| Formula | System | Theory | Remark | N_broken (back bonds, per cell) |
|---|---|---|---|---|
| S-covered Au(100) at a coverage of 8.9 S atoms/nm², starting from the clean surface | cell area 1.34 nm² | r2SCAN+rVV10 | a rebuilt layer, which a real surface needn't reach | 40 |
| initially bare Al(100), after adsorbing 6.3 I per nm² | 1.27 nm² cell | r2SCAN+rVV10 | a rebuilt layer, which a real surface needn't reach | 28 |
| initially bare Si(111), with adatoms and rest atoms (2×2), after adsorbing 5.2 I per nm² | 1.53 nm² cell | r2SCAN+rVV10 | a rebuilt layer, which a real surface needn't reach | 7 |
| initially bare NbN(100), after adsorbing 20.6 H per nm² | 0.78 nm² cell | r2SCAN+rVV10 | a rebuilt layer, which a real surface needn't reach | 12 |
| tetragonal SrTiO₃(001), SrO-ended, hydroxylated and restructured, bearing OH bridged between two Sr as well as lattice OH, with 3.3 HCl nm⁻² adsorbed | cell area 1.21 nm² | r2SCAN+rVV10 | a rebuilt layer, which a real surface needn't reach | 4 |
| HF-dosed β-Si₃N₄(101̄0) with 4.5 nm⁻² NH₂ and 4.5 nm⁻² NH, at HF coverage 1.5 nm⁻² | cell area 1.32 nm² | r2SCAN+rVV10 | - | 0 |
| H-passivated Ge(111) slab, one H per top Ge atom, with 2.4 HCl per square nanometre adsorbed on it | cell area 1.25 nm² | r2SCAN+rVV10 | a rebuilt layer, which a real surface needn't reach | 3 |
| initially bare Cu2O(111), after adsorbing 2.4 HBr per nm² | 1.24 nm² cell | r2SCAN+rVV10 | a rebuilt layer, which a real surface needn't reach | 14 |
| Cl-covered Rh(100) at a coverage of 0.9 Cl atoms/nm², starting from the clean surface | cell area 1.15 nm² | r2SCAN+rVV10 | its electronic state is in doubt | 0 |
| H-terminated 4H-SiC(0001̄) (one H per top C) with 12.2 H per nm² replaced by F | cell area 0.98 nm² | r2SCAN+rVV10 | a rebuilt layer, which a real surface needn't reach; on the hexagonally stacked one of this polytype's two terraces | 12 |
| pristine rutile GeO₂(110) after adsorption of 8.4 HF/nm² | cell area 1.07 nm² | r2SCAN+rVV10 | sensitive to the slab's thickness | 0 |
| a rearranged form of bare monoclinic ZrO2(001), after adsorbing 2.8 HF per nm² | 1.07 nm² cell | r2SCAN+rVV10 | a rebuilt layer, which a real surface needn't reach | 1 |
| GaN(0001) with a 3/4 ratio of F to top-layer Ga, after replacement of 1.9 N per nm² with 3 F per N | cell area 1.05 nm² | r2SCAN+rVV10 | the polar slab has an unscreened field | 0 |
| O-covered Ta(110) at a coverage of 13.0 O atoms/nm², starting from the clean surface | cell area 0.92 nm² | r2SCAN+rVV10 | - | 0 |
| initially bare hexagonal La2O3(0001), after adsorbing 0.8 HCl per nm² | 1.20 nm² cell | r2SCAN+rVV10 | - | 0 |
| initially bare rutile TiO2(110), after replacing 5.2 O per nm² by S | cell area 1.15 nm² | r2SCAN+rVV10 | sensitive to the slab's thickness | 0 |
| Cl-covered Pd(100) at a coverage of 9.9 Cl atoms/nm², starting from the clean surface | cell area 1.21 nm² | r2SCAN+rVV10 | its electronic state is in doubt; r2SCAN+rVV10's magnetism here may be an artefact | 0 |